Computed values

Zn-W co-doped m-ZrO2 (P21/c), 3.12 cat% Zn and 3.12 cat% W, stress-free, one quasi-random Zr30ZnWO64 cell; LDA (remark: not checked against measurements); shortest lattice parameter of the pseudocubic cell 5.074 Å; intermediate edge length of the pseudocubic cell 5.169 Å; pseudocubic long-axis length 5.230 Å